First-principles data

Formula & Symmetry & Case & Method & DOS near E_F (about ±0.4 eV) [states/eV per atom] \\
\hline
Au5CuBi & P4/mmm & Ag substituting for Bi, 1 in 4 & AM05 & 0.336 \\